Formula; Space group; Theory; Remark; Mixing energy relative to Ba2SiO4 and Ba2GeO4 in the Pnma structure [meV per atom]
Ba4SiGeO8; No. 31; r2SCAN-L; doubtful: it includes the strain energy of another functional's geometry; 3.209